Simulation summary

LiBiO3 in R-3c
functional: PBE+D3(BJ)
remark: doubtful: it includes the strain energy of another functional's geometry
heat of formation: -1.26 eV atom⁻¹

CdPO3 in #146, +1.2% [0001] uniaxial strain
functional: GGA-PBEsol
mean transverse normal strain: -0.198 %